DFT results

formula, symmetry, functional, remark, energy of mixing from InGaSb2 and InAlSb2 in the Pmn21 structure [meV/atom]
In2AlGaSb4, Pm, HSE06, doubtful: it includes the strain energy of another functional's geometry, 0.684